First-principles data

| Compound | Case | Functional | Remark | E(+1/0) − Ev, 1L-WSe2 [eV] | Transition level below conduction band of monolayer WSe2 (+1/0) [eV] | (+1/0) charge transition level above the a-HfO2 VBM [eV] | (+1/0) charge transition level below the CBM of amorphous HfO2 [eV] |
|---|---|---|---|---|---|---|---|
| an O vacancy near the interface of amorphous HfO2 on monolayer WSe2 | 5.0 Å into the amorphous HfO2 from interface 2, at a site bonded to 3 Hf | HSE06+D3(BJ) | one site in one model; a metastable level; this method missed its lab check | 1.73 | 0.02 | 4.04 | 1.52 |